Simulation summary

NiAl (nickel monoaluminide) [Pm$\bar{3}$m, no. 221], step running along the [001] direction on the (110) facet, 1 ML high, unreconstructed
functional: r²SCAN+rVV10 on rescaled PBEsol geometries
remark: this method missed its lab check
isolated-ledge energy per unit length extrapolated from vicinal surfaces with 6.1–14.2 Å wide terraces: 100.2 meV/Å